Calculated properties

compound & case & method & remark & result \\
\hline
OH-terminated amorphous SiO2 (4.1 OH nm⁻²) & tricarbonyl(trimethylenemethane)ruthenium adsorbed on a full inhibitor layer of (3-aminopropyl)triethoxysilane (bound by APTES + H* → SiC7H18NO2* + C2H6O; 1.4 per nm²), less one molecule per cell,, cell footprint 1.45 nm² & transition-state theory on optB88-vdW//r2SCAN+rVV10 & not checked against measurements; one patch of a glass that a learned potential made; the slab has a lower form; with estimated vibrations & activation energy for molecular desorption from the Arrhenius equation at 250 °C 0.87 eV; log10(k_des/s⁻¹) for molecular desorption at 150 °C 7.2; log10(k_des/s⁻¹) for molecular desorption at 250 °C 9.2; log10(k_des/s⁻¹) for molecular desorption at 350 °C 10.5 \\
bare TiN(100) & RuO4 adsorbed on a full inhibitor layer of ethanethiol (bound by EtSH → C2H5S* + ½ H2; 5.0 per nm²), 1.78 nm² cell & transition-state theory on rev-vdW-DF2//r2SCAN+rVV10 & not checked against measurements; the adsorbed precursor is ionized, so this holds only at about one per cell; with estimated vibrations & activation energy for molecular desorption from the Arrhenius equation at 250 °C 0.46 eV; log10(k_des/s⁻¹) for molecular desorption at 150 °C 9.9; log10(k_des/s⁻¹) for molecular desorption at 250 °C 11.0; log10(k_des/s⁻¹) for molecular desorption at 350 °C 11.7 \\
OH-terminated amorphous HfO2 (6.7 OH nm⁻²) & (cyclopentadienyl)tris(dimethylamido)hafnium adsorbed on a full inhibitor layer of pyrrole (bound by pyrrole + OH* → C4H4N* + H2O; 3.3 per nm²), less one molecule per cell,, cell footprint 1.19 nm² & transition-state theory on r2SCAN+rVV10 & not checked against measurements; one patch of a glass that a learned potential made; with estimated vibrations & activation energy for molecular desorption from the Arrhenius equation at 250 °C 1.27 eV; log10 of the pre-exponential for desorption of the adsorbed molecule without reaction, in s⁻¹, at 250 °C 19.1; log10(k_des/s⁻¹) for molecular desorption at 150 °C 3.9; log10(k_des/s⁻¹) for molecular desorption at 250 °C 6.9; log10(k_des/s⁻¹) for molecular desorption at 350 °C 8.8 \\
bare C54-TiSi2(001) & tricarbonyl(trimethylenemethane)ruthenium adsorbed on a full inhibitor layer of butanal (bound by butanal → C4H7O* + H*; 3.8 per nm²), less one molecule per cell,, 1.57 nm² cell & transition-state theory on rev-vdW-DF2//r2SCAN+rVV10 & not checked against measurements; the inhibitors move aside, over an unknown barrier; the slab has a lower form; with estimated vibrations & activation energy for molecular desorption from the Arrhenius equation at 250 °C 0.59 eV; log10(k_des/s⁻¹) for molecular desorption at 150 °C 10.5; log10(k_des/s⁻¹) for molecular desorption at 250 °C 11.9; log10(k_des/s⁻¹) for molecular desorption at 350 °C 12.8 \\
OH-terminated amorphous TiO2 (4.1 OH nm⁻²) & HfCl4 adsorbed on a full inhibitor layer of 3-hexyne (bound by hexyne + H* → C6H11*; 2.7 per nm²), cell footprint 1.46 nm² & transition-state theory on HSE06-D3(BJ)//r2SCAN+rVV10 & not checked against measurements; one patch of a glass that a learned potential made; with estimated vibrations & activation energy for molecular desorption from the Arrhenius equation at 250 °C 2.11 eV; log10(k_des/s⁻¹) for molecular desorption at 150 °C -7.3; log10(k_des/s⁻¹) for molecular desorption at 250 °C -2.5; log10(k_des/s⁻¹) for molecular desorption at 350 °C 0.7 \\
Cu (111), bare & tetrakis(dimethylamido)hafnium adsorbed on a full inhibitor layer of ethanethiol (bound by EtSH → C2H5S* + ½ H2; 6.1 per nm²), less one molecule per cell,, cell footprint 1.48 nm² & transition-state theory on r2SCAN+rVV10 & not checked against measurements; with estimated vibrations & activation energy for molecular desorption from the Arrhenius equation at 250 °C 0.67 eV; log10 of the pre-exponential for desorption of the adsorbed molecule without reaction, in s⁻¹, at 250 °C 19.1; log10(k_des/s⁻¹) for molecular desorption at 150 °C 11.1; log10(k_des/s⁻¹) for molecular desorption at 250 °C 12.7 \\
OH-terminated amorphous Al2O3 (7.2 OH nm⁻²) & MoCl5 adsorbed on a full inhibitor layer of acetylacetone (enol) (bound by Hacac + OH* → C5H7O2* + H2O; 3.6 per nm²), less one molecule per cell,, cell footprint 1.11 nm² & transition-state theory on rev-vdW-DF2//r2SCAN+rVV10 & not checked against measurements; a better pose may have been missed; one patch of a glass that a learned potential made; the adsorbed precursor has a lower state, perhaps behind a barrier; the slab has a lower form; with estimated vibrations & activation energy for molecular desorption from the Arrhenius equation at 400 °C 0.48 eV; log10(k_des/s⁻¹) for molecular desorption at 250 °C 11.9; log10(k_des/s⁻¹) for molecular desorption at 400 °C 13.0 \\
Cu native-oxide surrogate, Cu2O(100) with 5.6 bridging OH per square nanometer & (dimethylamino)trimethylsilane adsorbed, cell footprint 1.43 nm² & transition-state theory on HSE06-D3(BJ)//r2SCAN+rVV10 & not checked against measurements & activation energy for molecular desorption from the Arrhenius equation at 250 °C 0.97 eV; log10(k_des/s⁻¹) for molecular desorption at 150 °C 6.2; log10(k_des/s⁻¹) for molecular desorption at 250 °C 8.4; log10(k_des/s⁻¹) for molecular desorption at 350 °C 9.9; log10(k_des/s⁻¹) for molecular desorption at 450 °C 11.0 \\